Calculated properties

PbZrO₃ (Amm2), -3% (001) biaxial strain, out-of-plane dimension fixed by GGA-PBE (remark: doubtful) → E(ε) − E(0) 29.89 meV atom⁻¹